Calculated properties

SevenNet-0 (machine-learned potential) predicts that HfW3C2 (space group P63/mmc) has a volume of 13.8 Å³ per atom.

DFT-PBEsol gives HfSn3O8 (space group P2) a volume of 12.0 Å³ per atom.